At the r2SCAN level, the (010) face of PdS$_2$ [Pnnm] shows an IP of 5.24 eV. According to r2SCAN, for the best-conducting or the mean polarisation, Ca$_2$Te$_5$Cl$_2$ [Cmcm] (remark: above a zero of ε1 at 4.19 eV that is too damped to count) has a lowest plasmon energy for the most conductive or the average polarisation of 4.80 eV. At the r2SCAN level, ZrWRe2N6 [R3] (remark: without scattering by electrons; metallic, and in good metals electrons carry most of the heat; the lattice part leaves out scattering by electrons, so may be too high) shows a lattice thermal conductivity along the a axis at 300 K from the Boltzmann transport equation with r2SCAN of 2.19 W/m·K, a r2SCAN lattice thermal conductivity κ$_L$ in the b direction at 300 K from the phonon Boltzmann equation of 2.19 W/m·K, a lattice thermal conductivity along the c axis at 300 K (BTE, r2SCAN) of 2.73 W/m·K, a r2SCAN-BTE orientationally averaged lattice thermal conductivity at 300 K in the isotopically pure limit of 2.37 W/m·K and a highest principal lattice thermal conductivity (LTC) at 300 K from an r2SCAN phonon BTE calculation of 2.73 W/m·K. At the r2SCAN level, the (331) surface of BaCaIr4 [F-43m] shows a surface formation energy of 1.23 J m-2. At the revTPSS level, Mg$_4$RhCu [P6$_2$22] shows a formation energy from the elements of -0.20 eV atom⁻¹. At the r2SCAN level, Mo$_4$N$_2$H [P-3m1] shows a K$_0$ of 323 GPa. At the r2SCAN+rVV10 level, Li$_2$Cd$_3$GeTe$_3$Se$_2$S [P1] shows a formation energy from the elements of -0.70 eV atom⁻¹. At the r2SCAN level, CsFe$_2$As$_2$ [I4/mmm] shows a maximum local moment m$_{max}$ of 2.97 μB, a μ$_{0M}$ of 0.00 T and a ferromagnetic stabilization energy relative to the lowest competing magnetic order of -418 meV per magnetic atom. At the r2SCAN level, the (011) face of AgSn$_3$ [Pmmm] shows a surface formation energy of 0.43 J m-2. According to r2SCAN, Mg$_2$HfB$_6$ [Cmmm] has a ħω_p (r²SCAN) of 5.00 eV, a 300 K resistivity of 8-nm-wide square nanowires calculated with the r²SCAN functional of 19.4 μΩ·cm, a r2SCAN electron-phonon resistivity at 77 K in the Ziman approximation of 0.54 μΩ·cm, a τ$_{Drude}$ (300 K, r2SCAN) of 20.9 fs, a phonon-limited temperature coefficient of resistivity α (300 K) of 0.562 % per K and a resistivity anisotropy ρ$_{max}$/ρ$_{min}$ (r2SCAN) of 1.87. According to HSE06, InTa(CN2)F4 [I-4m2] has a formation energy from the elements of -1.83 eV atom⁻¹. According to r2SCAN, Cu$_3$GeO$_4$ [R3m] has a formation energy from the elements of -0.96 eV atom⁻¹. At the r2SCAN level, CaFeN [P4$_2$/mmc] shows a D$_{calc}$ of 3.90 g/cm^3, a decomposition energy (negative if stable) of 32 meV atom⁻¹ and a D(E$_F$) of 0.01 per eV per atom. According to r2SCAN, Li$_2$Sc$_2$HfC$_2$O$_2$ [R-3m] has a D$_{calc}$ of 5.77 g/cm^3, a decomposition energy (negative if stable) of 21 meV atom⁻¹, an atomization energy per atom of 6.11 eV atom⁻¹ and a D(E$_F$) of 0.09 per eV per atom. At the Boltzmann equation in r2SCAN+rVV10 level, W2TeSeS2 [Pm] (temperature: 300) shows a direction-averaged lattice thermal conductivity κ$_L$ at 300 K from dispersion-corrected r2SCAN of 32.08 W/m·K, a κ$_{lat}$ along the lowest-conductivity axis (T = 300 K, BTE, r²SCAN) of 2.18 W/m·K, a lattice thermal conductivity anisotropy ratio κ$_{max}$/κ$_{min}$ at 300 K (BTE, r2SCAN) of 24.42, a mean relative spectral width of the phonon modes at 300 K from Boltzmann transport theory at the r²SCAN level of 0.20 % and a ratio of coherence conductivity κ$_c$ to total lattice thermal conductivity κ$_L$ at 300 K (BTE with the r2SCAN functional) of 0.05 %. According to r2SCAN+rVV10, the (010) face of ScTe$_3$ [Cmcm] has a surface formation energy of 0.19 J m-2. At the PBEsol, for the best-conducting or the mean polarisation level, Pr$_2$AlGe$_4$ [Pnma] (wavelength: 633, thickness: 10) (remark: above a zero of ε1 at 2.36 eV that is too damped to count) shows a lowest plasmon energy for the most conductive or the average polarisation of 14.76 eV. According to PBEsol, La$_5$Mg [P4/mmm] has a formation energy from the elements of -0.02 eV atom⁻¹. According to r2SCAN+rVV10, Si$_7$C$_9$ [P3m1] has a D$_{calc}$ of 3.25 g/cm^3, a decomposition energy (negative if stable) of 203 meV atom⁻¹ and an atomization energy per atom of 6.52 eV atom⁻¹. According to r2SCAN, BaSeO$_3$ [R3m] has a D$_{calc}$ of 5.23 g/cm^3, a decomposition energy (negative if stable) of 84 meV atom⁻¹ and an atomization energy per atom of 4.60 eV atom⁻¹. At the r2SCAN level, Gd$_2$Mo$_4$O$_{15}$ [P-1] shows a formation energy from the elements of -2.58 eV atom⁻¹. At the r2SCAN level, SnGeSeS [Pmn2$_1$] shows a ⟨m$_h$*⟩ parallel to the layers (r²SCAN) of 0.38 mₑ. According to r2SCAN, YZr$_2$Co$_2$NiSb$_3$ [P3m1] has a rigidity modulus of 76 GPa and a Young's modulus E of 190 GPa. At the r2SCAN level, Pt$_5$ZnAs [P4/mmm] shows a volume per atom of 15.7 A^3/atom. According to r2SCAN+rVV10, orthorhombic MgGeN$_2$ has a volume per atom of 11.7 A^3/atom. At the Boltzmann equation in r2SCAN+rVV10 level, CuCdSnGeSiAs$_5$ [P1] (temperature: 300) shows a direction-averaged lattice thermal conductivity κ$_L$ at 300 K from dispersion-corrected r2SCAN of 7.4 W/m·K, a κ$_{lat}$ along the lowest-conductivity axis (T = 300 K, BTE, r²SCAN) of 7.02 W/m·K, a lattice thermal conductivity anisotropy ratio κ$_{max}$/κ$_{min}$ at 300 K (BTE, r2SCAN) of 1.08, a mean relative spectral width of the phonon modes at 300 K from Boltzmann transport theory at the r²SCAN level of 1.00 % and a ratio of coherence conductivity κ$_c$ to total lattice thermal conductivity κ$_L$ at 300 K (BTE with the r2SCAN functional) of 1.02 %. According to HSE06, on the structure from r2SCAN+U, FeSbO$_4$ [I4$_1$md] has an electronic contribution to the dielectric constant of 4.65. At the r2SCAN level, alpha-LiMgP shows a formation energy from the elements of -0.90 eV atom⁻¹. According to HSE06, SrCuBSe$_3$ [P2$_1$] (remark: without LO-TO splitting) has a highest optical phonon frequency at Γ of 748 cm-1. According to phonons alone in r2SCAN, at 300 K, Sc7B8O3 [P-3m1] has an electron MFP at 300 K (r²SCAN, incl. SOC correction if any) of 9.9 nm and a phonon contribution to the electrical resistivity at 300 K of 23.96 μΩ·cm. At the r2SCAN+rVV10 level, K2AgAu2 [Imm2] shows a formation energy from the elements of -0.20 eV atom⁻¹. According to HSE06 with spin-orbit coupling where it matters, averaged at 300 K, over all directions, Be$_2$(NH$_3$)B$_4$N$_4$F$_4$ [P3] has an average hole effective mass (HSE06) of 0.94 mₑ.